Simulation summary

1. BaGeTeO6 [#188], Te self-interstitial (Te_i): HSE06 transition level above valence band (+1/0) 3.06 eV, transition level below conduction band (+1/0) 1.89 eV
2. NbS3-I, S-site As (As_S), Wyckoff site 2i, x = 0.04, y = 0.13, z = 0.84: r²SCAN+rVV10 with HSE06 band edges transition level above valence band (+1/0) 0.58 eV, transition level below conduction band (+1/0) 0.51 eV, transition level above valence band (0/-1) 0.98 eV, transition level below conduction band (0/-1) 0.12 eV
3. chalcopyrite AgInTe2, Te-site F (F_Te): HSE06 transition level above valence band (+1/-1) 0.85 eV, transition level below conduction band (+1/-1) 0.14 eV
4. Tb3ONSe2 [C2/m], Mg on Tb's site, site 4i at 0.19 0 0.68: HSE06 (remark: further charges may be stable; 4f levels left out) transition level above valence band (0/-1) 0.42 eV, transition level below conduction band (0/-1) 2.51 eV
5. MgCdZn2Se4 [I-42m], Al on Mg's site: HSE06 transition level above valence band (+1/0) 2.40 eV, transition level below conduction band (+1/0) 0.03 eV
6. CuGa3As2Se2 [#115], Ga-on-Cu antisite defect (Ga_Cu): r²SCAN with HSE06 band edges (remark: further charges may be stable) transition level above valence band (+2/+1) 0.94 eV, transition level below conduction band (+2/+1) 0.03 eV, transition level above valence band (+1/0) 0.96 eV, transition level below conduction band (+1/0) 0.01 eV
7. CaB2C2 [#140], interstitial H (H_i): r²SCAN with HSE06 band edges transition level above valence band (+1/0) 0.97 eV, transition level below conduction band (+1/0) 0.03 eV
8. In8As7P [F-43m], As on In's site, site 16e at 0.13 0.13 0.13: r²SCAN+rVV10 with HSE06 band edges (remark: further charges may be stable) transition level above valence band (+1/0) 0.53 eV, transition level below conduction band (+1/0) 0.00 eV
9. ordered Ga0.5Al1.5O3 [#148], Ga-site Co (Co_Ga): r²SCAN with HSE06 band edges transition level above valence band (0/-1) 3.74 eV, transition level below conduction band (0/-1) 3.15 eV, transition level above valence band (-1/-2) 6.51 eV, transition level below conduction band (-1/-2) 0.37 eV
10. InAlO3 [#194], Al self-interstitial (Al_i): HSE06 (remark: further charges may be stable) transition level above valence band (+3/+2) 2.74 eV, transition level below conduction band (+3/+2) 1.32 eV, transition level above valence band (+2/+1) 2.98 eV, transition level below conduction band (+2/+1) 1.08 eV, transition level above valence band (+1/0) 4.01 eV, transition level below conduction band (+1/0) 0.04 eV
11. Cd8Te7Se [F-43m], F on Te's site, site 24g at 0.5 0.25 0.25: HSE06 (remark: further charges may be stable) transition level above valence band (+1/-1) 1.37 eV, transition level below conduction band (+1/-1) 0.03 eV
12. ordered GeSe0.5S0.5 [#11], Se-site F (F_Se): HSE06 transition level above valence band (+1/-1) 1.05 eV, transition level below conduction band (+1/-1) 0.50 eV